With HSE06 on r²SCAN+rVV10 geometries, we obtain for Zn-Ta codoped zincblende GaN with 4.17% and 2.08% of the cations replaced, respectively (fully relaxed Ga45Zn2TaN48 supercell, one special quasi-random structure) (remark: not checked against measurements) an energy relative to the wurtzite-type (B4) structure of 28.6 meV per formula unit.
With PBE0-D3(BJ)//ωB97X-D3(BJ), we obtain for gaseous RhCp(PH3) (name: (cyclopentadienyl)(phosphine)rhodium) (remark: the singlet is spin-contaminated, so the true gap may differ much; a ground state's spin is unsure) a singlet–triplet splitting ΔE_ST (singlet minus triplet, no ZPE) of 0.14 eV.
Calculations on a C atom (bonded to O and Cr, and to Si of the surface) of intact adsorbed Cr(CO)6 on bare Si(100), with buckled dimers (p(2×2)) (coverage 0.85 per nm²) with PBEsol ΔSCF on r²SCAN+rVV10 geometries (remark: its lab check passed, but had no case like this; less sure, as electrons probably drifted into a level that the hole pulls down) yield a BE(C 1s) relative to E_vac of the surface prior to adsorption (single-line experimental calibration) of 290.73 eV.
With r²SCAN+rVV10 with PBEsol's Born charges and ε∞, we obtain for Ruddlesden-Popper Sr2TiO4 with 2 La for Sr and 2 Na for Sr in 4 formula units (lowest arrangement found, stress-free, space group Cmm2, the ideal Ruddlesden-Popper cell's axes a ≤ b, single domain at 0 K and fixed strain) (remark: this method missed its lab check; the cell is polar, so this may be a frozen ferroelectric's response) a ⟨ε_s⟩ of 35.9, a static dielectric constant along a of 42.8, a static permittivity ε_b of 44.1 and a c-axis static dielectric constant of 20.8.
Calculations on O adatom on a bare RuAl(110) slab (θ = 1.00 nm⁻²) with RPBE yield a d_min(O_ads-Ru_surf) of 2.04 angstrom.
Calculations on a surface O atom (bonded to Ga and In, and to Mo of the adsorbate; 2.0 Å below the adsorbate-free surface's top heavy atom) beside intact adsorbed MoO2Cl2 on a-InGaZnO4 with OH coverage of 6.9 nm⁻² (θ = 0.86 nm⁻²) with r²SCAN+rVV10 (remark: one small patch, and a learned potential made the glass; the surface is metastable, as it has a lower form; partly dissociated, with a bond stretched by over 18%; at best metastable, as a reacted form is lower; a bond of the surface opens) yield a r(O-Ga) of 2.04 angstrom, a r(O-In) of 2.21 angstrom and an interatomic distance of the O-Mo bond (substrate to adsorbate) of 1.91 angstrom.
With harmonic transition-state theory on r²SCAN+rVV10//rev-vdW-DF2, we obtain for the reaction Ru(C2H5)Cp(CO)2* + H* → RuCp(CO)2* + C2H6* on Ru(10-15) (remark: the same calculation in rev-vdW-DF2 missed its lab check on barriers; a much lower path may exist) a log10 of the forward rate coefficient in s⁻¹ per surface site at 200 °C, for unit coverages of the reactants of -12.2, a log10 of the forward rate coefficient in s⁻¹ per surface site at 300 °C, for unit coverages of the reactants of -7.6, a log10 of the forward rate coefficient in s⁻¹ per surface site at 400 °C, for unit coverages of the reactants of -4.4 and a log10 of the reverse rate coefficient in s⁻¹ per surface site at 300 °C, for unit coverages of the reacting species of -21.8.
Calculations on a surface O atom (bonded to H and Si, and to Al of the adsorbate; 0.3 Å below the adsorbate-free surface's top heavy atom) beside intact adsorbed AlH3(NEtMe2) on SiO2(101) (α-cristobalite, single SiOH: 4.9 nm⁻²) (θ = 0.61 nm⁻²) with r²SCAN+rVV10 yield a r(O-H) of 0.97 angstrom, a r(O-Si) of 1.65 angstrom and an interatomic distance of the O-Al bond (substrate to adsorbate) of 2.25 angstrom.
With ωB97M-V//ωB97X-D3(BJ), we obtain for gaseous CH3CHNHCH2CH3 (remark: not checked against measurements) an adiabatic ionization energy (AIE) of 5.18 eV.
Calculations on a single Ca interstitial in amorphous SiOₓ, x = 1.5 (for q = 0, averaged over cells with only the lowest-energy site of each counted) with PBEsol on r²SCAN geometries (remark: not checked against measurements; the glass is a bond-switching model; charge or spin leaves the guest in some cells; the glass settled further in some cells) yield an E_sol vs. bulk Ca of -0.35 eV and a solution energy (atomic Ca reference) of -2.46 eV.
Calculations on gaseous NEtMe2 (name: ethyldimethylamine) with ωB97X-D3(BJ) yield a zero-point energy correction of 4.077 eV.
With r²SCAN+rVV10 with HSE06 band edges, we obtain for C substituting for B (C_{B}) in hexagonal BN (remark: the host's gap may be too narrow; this method missed its lab check) a donor level (+1/0) above E_v of 3.47 eV, a donor level (+1/0) below E_c of 2.05 eV, an acceptor level (0/-1) above E_v of 5.31 eV and an acceptor level (0/-1) below E_c of 0.21 eV.
With ωB97M-V//ωB97X-D3(BJ), we obtain for the gas-phase reaction MoOF4 + Si(OH)(CH3)(OSiH3)2 → Mo(OSi(CH3)(OSiH3)2)(OH)F4 (second reactant: a molecular model of a silanol beside a methyl; surface modeled: a low-k organosilicate) (remark: not checked against measurements) a 298 K activation enthalpy for the singlet channel measured from the separated-reactant asymptote of 82.5 kJ/mol.
Calculations on the reaction CH3NHCH* → CH3NHC* + H* on Co(0001) with harmonic transition-state theory on optB88-vdW//rev-vdW-DF2 (remark: the same calculation in rev-vdW-DF2 missed its lab check on barriers) yield a decadic logarithm of the forward rate coefficient in s⁻¹ at 200 °C of 13.0, a decadic logarithm of the forward rate coefficient in s⁻¹ at 300 °C of 13.1, a decadic logarithm of the forward rate coefficient in s⁻¹ at 400 °C of 13.1 and a log10 of the reverse rate coefficient in s⁻¹ per surface site at 300 °C, for unit coverages of the reacting species of 6.1.
With ωB97M-V//ωB97X-D3(BJ), we obtain for removal of one neutral bromine atom from gaseous SnCl2Br⁻ to leave SnCl2⁻ (remark: not checked against measurements) a ΔE of dissociation at 0 K of 3.73 eV.
Calculations on Al3Ta-on-Al3Ta(110) thermal ALD (Al-terminated starting surface, TaF5 pulse then Al(CH3)3 pulse) (doses: 10 Pa for 2 s then 100 Pa for 10 s, with 5 s purges) with a mean-field microkinetic model on RPBE//rev-vdW-DF2 (worse than guessing on published processes) (remark: this model missed its lab check; saturation is unsure, as dense layers rebuild the surface; no growth of Al3Ta; that may be false, as this functional puts deposition too far uphill; not yet steady) yield a net number of Al atoms deposited per unit area per cycle at 100 °C of -0.012 atoms/nm² and a net number of Ta atoms deposited per unit area per cycle at 100 °C of 0.014 atoms/nm².
With r²SCAN+rVV10//rev-vdW-DF2, we obtain for the reaction AlH2Br* → AlHBr* + H* on Al-terminated Al3Ti(110) (remark: the same calculation in rev-vdW-DF2 missed its lab check) a reaction barrier measured from the adsorbed reactant of 0.44 eV and an apparent activation energy relative to the gas-phase reactant of -1.76 eV.
Calculations on Nb-substituted orthorhombic Pca2_1 ZrO2 (Nb on 12.5% of cation sites) compensated by vacancies on 3.12% of cation sites (stress-free, one Zr27Nb4O64 SQS, homogeneous ferroelectric reversal along the tetragonal-mediated path) with r²SCAN+rVV10 (remark: the tetragonal structure is distorted) yield a cell volume per cation at the saddle point of 33.86 Å³ and a computed energy gap (at the transition state) of 3.42 eV.
With RPBE//rev-vdW-DF2, we obtain for the reaction CH2CHCH* → C2H2* + CH2* on Cu(111) a reaction barrier measured from the adsorbed reactant of 1.56 eV.
Calculations on the aqueous conversion of [RuO2F3(H2O)]⁻ (distorted octahedral, triplet) to [RuO2F3]⁻ (trigonal bipyramidal, triplet) (balanced with H2O(l)) with LC-ωPBE-D3(BJ)/SMD//B3LYP-D4 with no outer waters (remark: not checked against measurements) yield a ΔG° at 25 °C of -17.7 kJ/mol.
With r2SCAN, we obtain for B_i at the CoSi2(111)/Ru(0001) CSL interface (Si-terminated CoSi2) (1 solute per 0.86 nm², 7:13 surface unit cell match, twist angle 5.2°, Ru strain 2% and 2%) (remark: not checked against measurements; an idealized interface, with no sites tried inside the Ru; the conductor would break within itself first) a free-surface segregation energy from an interstitial site in bulk CoSi2 (negative if bound) (solute on the Ru fracture surface) of -2.84 eV.
Calculations on the (31-40) 180° domain wall in wurtzite AgI (an IDB* broken by a kink at every 3.5 cells, which steps forward by shifting these kinks along) with r²SCAN+rVV10 (remark: not checked against measurements) yield a domain-to-domain polarization change, ΔP of 43.6 μC/cm².
With r²SCAN+rVV10, we obtain for a Si dangling bond (backed by two O and one Si) near the interface of SiO2 on Si(001) (model 2) (0.9 Å into the amorphous SiO2 from interface 1, total charge 0, reaction: Si• + H2 → Si-H + H) (remark: one path at one site in one model; the end is hardly a minimum; the same calculation in HSE06 missed its lab check) a ΔE_FS vs. DB⁰ + H2(g) of 0.75 eV.
With r²SCAN+rVV10, we obtain for a freestanding AlN thin film with (0001) orientation and 10 cation layers derived from the wurtzite structure (P63mc) (bare surfaces) (remark: this method missed its lab check) a cation layer 1–2 spacing change vs. bulk (layer 1 at the positive polar face) of 1.2 %, a cation layer 2–3 spacing change vs. bulk (layer 1 at the positive polar face) of -0.7 %, a cation layer 3–4 spacing change vs. bulk (layer 1 at the positive polar face) of -0.8 %, a cation layer 4–5 spacing change vs. bulk (layer 1 at the positive polar face) of -0.7 %, a cation layer 5–6 spacing change vs. bulk (layer 1 at the positive polar face) of -0.8 % and a cation layer 6–7 spacing change vs. bulk (layer 1 at the positive polar face) of -0.7 %.
With HSE06, we obtain for O vacancy near the amorphous SiO2/amorphous InGaZnO4 interface (model 2) (a-SiO2 side, 4.4 Å from interface 1, site with 2 Si nearest neighbors, Fermi level at the valence band maximum of a-InGaZnO4, O2 molecule reference) (remark: one site in one model; not checked against measurements) a defect formation energy in charge state +1 of 4.48 eV and a defect formation energy in charge state 0 of 5.91 eV.
With scalar-relativistic r²SCAN, we obtain for an isolated C⁰–Cl⁰ atom pair (unrestricted formalism, lowest electronic state obtained) a spin-squared expectation value ⟨S²⟩ at 0.1 Å of 3.75, a spin-squared expectation value ⟨S²⟩ at 0.125 Å of 3.75, a spin-squared expectation value ⟨S²⟩ at 0.15 Å of 3.75, a spin-squared expectation value ⟨S²⟩ at 0.2 Å of 3.75, a spin-squared expectation value ⟨S²⟩ at 0.25 Å of 0.76 and a spin-squared expectation value ⟨S²⟩ at 0.3 Å of 0.76.
With HSE06 + Boltzmann transport with a constant mean free path, we obtain for Pt3Bi2Se2 in I2_13 (r2SCAN-relaxed structure) (remark: the same calculation in r2SCAN missed its lab check) an initial slope dρ_H/dB of the ordinary Hall resistivity at 295 K (negative if electron-like) of 2.19 ×10⁻¹⁰ m³/C.
Calculations on ZrCl4 adsorbed on the amorphous HfO2 surface carrying 6.7 OH per square nanometre (molecularly adsorbed at 0.84 per nm²) with rev-vdW-DF2//r²SCAN+rVV10 (remark: not checked against measurements; one small patch, and a learned potential made the glass; a bond of the surface opens) yield an E_slab+ads − E_slab − E_ads,free of -2.25 eV.
Calculations on the reaction CCC* → C2* + C* on Si-terminated Mo5Si3(110) with optB88-vdW//rev-vdW-DF2 (remark: the same calculation in rev-vdW-DF2 missed its lab check; the saddle has no imaginary mode on a rigid slab) yield a reaction barrier measured from the adsorbed reactant of 1.85 eV.
With rev-vdW-DF2, we obtain for solid Ga2(C12H18N2O2)(Me)4 (C12H18N2O2 has SMILES CC([O-])=CC(C)=NCCN=C(C)C=C(C)[O-]) (hypothetical molecular crystal isostructural with the Al analogue, space group P-1, 1 f.u. per primitive cell) a mass per unit volume of 1.516 g/cc and a lowest optical phonon frequency at Γ of 32 cm⁻¹.
With scalar-relativistic LDA, we obtain for an isolated Xe⁰–W⁰ atom pair (lowest electronic state found, relative to the separated-atom limit) (remark: not checked against measurements; lacks spin-orbit coupling, which matters here) a pair potential V(r) at r = 3.25 Å of -0.214 eV.
With B2GP-PLYP-D3(BJ)//ωB97X-D3(BJ), we obtain for electron-impact ion-pair formation from gas-phase HfOI2 giving HfI2⁺ and O⁻ (remark: not checked against measurements) a 0 K thermochemical threshold energy of 13.30 eV.